Simulation summary

With PBEsol, we obtain for D022 Ni3V an e-ph resistivity at 300 K (I ∥ ab) of 14.12 μΩ-cm, a phonon contribution to the c-axis resistivity at 300 K of 13.48 μΩ-cm, an EPC constant λ of 0.189 and an electronic mean free path at T = 300 K of 9.279 nm. Calculations on Nb3Ti3C4Si2 (#156) with r2SCAN yield an e-ph resistivity at 300 K (I ∥ ab) of 20.77 μΩ-cm, a phonon contribution to the c-axis resistivity at 300 K of 50.69 μΩ-cm, an EPC constant λ of 0.432 and an electronic mean free path at T = 300 K of 7.104 nm. Calculations on AgIr2Sn2 (P-3m1) with r2SCAN yield an e-ph resistivity at 300 K (I ∥ ab) of 11.32 μΩ-cm, a phonon contribution to the c-axis resistivity at 300 K of 26.35 μΩ-cm, an EPC constant λ of 0.435 and an electronic mean free path at T = 300 K of 8.696 nm. With PBEsol, we obtain for IrPdLaGe2 (#119) (on the lattice of LaCoIrGe2) an e-ph resistivity at 300 K (I ∥ ab) of 52.62 μΩ-cm, a phonon contribution to the c-axis resistivity at 300 K of 34.22 μΩ-cm, an EPC constant λ of 0.589 and an electronic mean free path at T = 300 K of 4.061 nm. Calculations on Al2MoNb3C2 (#156) with r2SCAN yield an e-ph resistivity at 300 K (I ∥ ab) of 13.89 μΩ-cm, an EPC constant λ of 0.319 and an electronic mean free path at T = 300 K of 8.046 nm. Calculations on Hf2C (#164) with PBEsol yield an e-ph resistivity at 300 K (I ∥ ab) of 18.52 μΩ-cm, a phonon contribution to the c-axis resistivity at 300 K of 39.02 μΩ-cm, an EPC constant λ of 0.288 and an electronic mean free path at T = 300 K of 6.787 nm. Calculations on Ta2GaB (P63/mmc) with r2SCAN yield an e-ph resistivity at 300 K (I ∥ ab) of 16.20 μΩ-cm, a phonon contribution to the c-axis resistivity at 300 K of 12.52 μΩ-cm, an EPC constant λ of 0.202 and an electronic mean free path at T = 300 K of 14.85 nm. Calculations on GaAlNAs (P3m1) (at 9 GPa) with PBEsol yield an e-ph resistivity at 300 K (I ∥ ab) of 34.02 μΩ-cm, a phonon contribution to the c-axis resistivity at 300 K of 43.59 μΩ-cm, an EPC constant λ of 0.318 and an electronic mean free path at T = 300 K of 14.04 nm.